Simulation summary

Ag2F5 [P-1]
functional: harmonic phonons (r2SCAN, with PBEsol+U's Born charges)
lowest zone-center optical phonon frequency from r2SCAN (imaginary modes shown as negative): 30 1/cm
r2SCAN maximum zone-center phonon frequency without the nonanalytic correction: 578 1/cm
lowest cell-doubling phonon frequency (r2SCAN, negative if imaginary): 14 1/cm
softest unstable phonon frequency calculated with the r2SCAN functional (negative, or 0 if there is none): 0 1/cm
ω_max (r2SCAN): 601 1/cm
mean phonon wavenumber at the r²SCAN level: 244 1/cm

Ba2SnS4 (barium tin sulfide) [P2_1/c, #14]
functional: r2SCAN+rVV10, harmonic
lowest zone-center optical phonon frequency from r2SCAN (imaginary modes shown as negative): 32 1/cm
r2SCAN maximum zone-center phonon frequency without the nonanalytic correction: 382 1/cm
lowest cell-doubling phonon frequency (r2SCAN, negative if imaginary): 19 1/cm
softest unstable phonon frequency calculated with the r2SCAN functional (negative, or 0 if there is none): 0 1/cm
ω_max (r2SCAN): 386 1/cm
mean phonon wavenumber at the r²SCAN level: 164 1/cm

In1 O8 P2 Y1 [I-4m2, #119]
functional: r2SCAN, harmonic
lowest zone-center optical phonon frequency from r2SCAN (imaginary modes shown as negative): 108 1/cm
r2SCAN maximum zone-center phonon frequency without the nonanalytic correction: 1075 1/cm
lowest cell-doubling phonon frequency (r2SCAN, negative if imaginary): 70 1/cm
softest unstable phonon frequency calculated with the r2SCAN functional (negative, or 0 if there is none): 0 1/cm
ω_max (r2SCAN): 1186 1/cm
mean phonon wavenumber at the r²SCAN level: 478 1/cm